According to LDA, the (100) surface plane of CaPtGeSi2 (I4mm) (slab thickness = 8.5 Å) has a WF of 4.4 eV.
At the GW (G0W0 from r²SCAN) level, a neutral F vacancy in CsNaPbF6 (P312) (27-atom cell) shows a theoretical occupied-unoccupied gap of 3.968 eV.
At the LDA level, MgAgSn (I4/mmm) (remark: doubtful: it includes the strain energy of another functional's geometry) shows a ΔE_f of -0.1 eV/atom.
At the HSE06 level, the (11-20) surface plane of NaHgF3 (R3c) (slab thickness = 5.9 Å) shows an E_vac − E_CBM of 4.1 eV.
At the r²SCAN+rVV10 level, the (010) surface plane of MgNi5 (Cmmm) (slab thickness = 10.7 Å) shows a density of states within about 0.2 eV of the Fermi energy of 0.958 states/eV per atom, a spin polarization ratio near the Fermi energy of -70.39 % and a maximum site-projected spin moment of 0.796 μ_B.
According to PBEsol, Pb4Sn4Se2Te3S3 (Pm) has a mean nearest-neighbour (NN) distance of tellurium for a coordination number of 6 of 3.114 Å and a mean nearest-neighbour (NN) distance of sulfur for a coordination number of 6 of 3.064 Å.
At the PBEsol level, the (100) surface plane of Pd2AuAg2In2 (C2/m) (slab thickness = 13.7 Å) shows a WF of 4.2 eV.
According to vdW-DF2, the (0001) surface plane of Ca2Mg4Zn (R-3m) (slab thickness = 14.8 Å) has a density of states within about 0.2 eV of the Fermi energy of 0.808 states/eV per atom.